compound, space group, method, result, experimental value
La2PtSi3, P6/mmm, r²SCAN, theoretical density 7.01 g cm⁻³; energy above the convex hull of competing phases -75 meV/atom; cohesive energy (E_coh) 5.69 eV/atom; DOS(EF) 0.50 per eV per atom, -
RbMnCl4, Amm2, r2SCAN+U+rVV10, theoretical density 2.77 g cm⁻³; energy above the convex hull of competing phases 83 meV/atom; DOS(EF) 0.10 per eV per atom, -
beta-Si3N4, P6_3/m, GGA-PBE, theoretical density 3.13 g cm⁻³; energy above the convex hull of competing phases -462 meV/atom; cohesive energy (E_coh) 6.03 eV/atom, "density 3.2 g/cm³ (β, whisker); Si3N4 (hexagonal): cohesive energy 5.93 eV per atom (atomization energy from thermochemical data at 298 K)"
Cu2PdTe2I2, P-3m1, r2SCAN+rVV10, theoretical density 6.61 g cm⁻³; cohesive energy (E_coh) 3.15 eV/atom, -
CoMnSe4, P2/m, r²SCAN, theoretical density 5.97 g cm⁻³; energy above the convex hull of competing phases 80 meV/atom; cohesive energy (E_coh) 3.44 eV/atom; DOS(EF) 0.32 per eV per atom, -
SrGeTeO6, P312, r²SCAN, theoretical density 5.24 g cm⁻³; energy above the convex hull of competing phases -58 meV/atom; cohesive energy (E_coh) 4.75 eV/atom, -
K2MnP, P4/nmm, r²SCAN, theoretical density 1.77 g cm⁻³; energy above the convex hull of competing phases 40 meV/atom; cohesive energy (E_coh) 2.56 eV/atom; DOS(EF) 0.42 per eV per atom, -
SmRhPb, P-62m, r²SCAN, theoretical density 11.32 g cm⁻³; energy above the convex hull of competing phases -92 meV/atom; DOS(EF) 0.61 per eV per atom, -
MgFe(OH)4, P-3m1, r2SCAN+rVV10, theoretical density 3.09 g cm⁻³; energy above the convex hull of competing phases 45 meV/atom, -
YNb3O6, P6_322, GGA-PBE, theoretical density 5.95 g cm⁻³; energy above the convex hull of competing phases -36 meV/atom; cohesive energy (E_coh) 7.13 eV/atom, -
Sr2LuGaO5, Ima2, GGA-PBEsol, theoretical density 6.23 g cm⁻³, -
UHfTa2C4, P6_3/mmc, r²SCAN, theoretical density 13.66 g cm⁻³; energy above the convex hull of competing phases 235 meV/atom; cohesive energy (E_coh) 7.81 eV/atom; DOS(EF) 0.45 per eV per atom, -
Fe2NiPt, I-4m2, GGA-PBE, theoretical density 11.88 g cm⁻³; energy above the convex hull of competing phases 26 meV/atom; cohesive energy (E_coh) 5.15 eV/atom; DOS(EF) 0.86 per eV per atom, -
Cs3BaAsI2, P-6m2, r²SCAN, theoretical density 3.89 g cm⁻³; energy above the convex hull of competing phases 99 meV/atom; cohesive energy (E_coh) 2.70 eV/atom, -
CaVO3, P2_1/c, r2SCAN+U, theoretical density 4.29 g cm⁻³, "CaVO3 (perovskite type, Pnma): density 4.291 g/cm³ (X-ray cell volume)"
C5H3N2Cl5, P1, r²SCAN, theoretical density 1.77 g cm⁻³; energy above the convex hull of competing phases 173 meV/atom; cohesive energy (E_coh) 4.19 eV/atom, -
NaLa2AuO4, C222, r²SCAN, theoretical density 6.70 g cm⁻³; cohesive energy (E_coh) 5.51 eV/atom, -
WC-type MoN, P-6m2, GGA-PBE, theoretical density 8.97 g cm⁻³; cohesive energy (E_coh) 6.10 eV/atom; DOS(EF) 0.55 per eV per atom, MoN (hexagonal): density 9.2 g/cm³ (298 K)
Mn2PN3, Cc, r2SCAN+rVV10, theoretical density 4.72 g cm⁻³; energy above the convex hull of competing phases 7 meV/atom; cohesive energy (E_coh) 4.87 eV/atom, -
Ca7Fe2O9, Imm2, r2SCAN+U, theoretical density 3.74 g cm⁻³; energy above the convex hull of competing phases 48 meV/atom, -
Er2Pt2Sn, P4/mbm, GGA-PBE, theoretical density 12.88 g cm⁻³; energy above the convex hull of competing phases 28 meV/atom; DOS(EF) 0.48 per eV per atom, -
Pr2NiScO6, P2_1/c, r²SCAN, theoretical density 6.50 g cm⁻³, -
La2MgNi2, P4/mbm, r²SCAN, theoretical density 6.15 g cm⁻³; energy above the convex hull of competing phases -6 meV/atom; cohesive energy (E_coh) 4.02 eV/atom; DOS(EF) 0.71 per eV per atom, -
breithauptite (NiSb), P63/mmc, GGA-PBE, theoretical density 8.49 g cm⁻³; cohesive energy (E_coh) 3.98 eV/atom; DOS(EF) 0.55 per eV per atom, "density 8.74 g/cm³ (breithauptite, X-ray density)"
ZrCo3B2, P6/mmm, GGA-PBE, theoretical density 7.75 g cm⁻³; energy above the convex hull of competing phases 11 meV/atom; cohesive energy (E_coh) 6.20 eV/atom; DOS(EF) 0.57 per eV per atom, -
Ce3Ta2N6, I4/mmm, r²SCAN, theoretical density 8.93 g cm⁻³; energy above the convex hull of competing phases -40 meV/atom; cohesive energy (E_coh) 6.77 eV/atom; DOS(EF) 0.49 per eV per atom, -
post-perovskite Mn2O3, Cmcm, r2SCAN+rVV10, theoretical density 5.66 g cm⁻³; energy above the convex hull of competing phases 74 meV/atom; cohesive energy (E_coh) 5.14 eV/atom, "Mn2O3 (Ia-3): cohesive energy 2267.9 kJ/mol, or 4.701 eV per atom (enthalpy of atomisation at 298 K); Mn2O3 (bixbyite, Tl2O3 type, Ia-3): density 5.032 g/cm³ (298 K, X-ray density)"
Cs8Te3, Pmmm, r²SCAN, theoretical density 3.20 g cm⁻³; energy above the convex hull of competing phases 35 meV/atom; cohesive energy (E_coh) 2.10 eV/atom; DOS(EF) 0.28 per eV per atom, -
Rh2Si, Pnma, GGA-PBE, theoretical density 9.65 g cm⁻³; energy above the convex hull of competing phases -45 meV/atom; cohesive energy (E_coh) 6.06 eV/atom; DOS(EF) 0.83 per eV per atom, density 9.9 g/cm³ (α-Co2Si type)
Yb4Rh7As6, Im-3m, r²SCAN, theoretical density 10.73 g cm⁻³; energy above the convex hull of competing phases -47 meV/atom; cohesive energy (E_coh) 4.73 eV/atom; DOS(EF) 1.45 per eV per atom, -
CsB2F7, C2, GGA-PBE, theoretical density 2.36 g cm⁻³; energy above the convex hull of competing phases 8 meV/atom; cohesive energy (E_coh) 5.08 eV/atom, -
AgFeCl3, R3c, r²SCAN, theoretical density 4.25 g cm⁻³; energy above the convex hull of competing phases 29 meV/atom; cohesive energy (E_coh) 3.17 eV/atom, -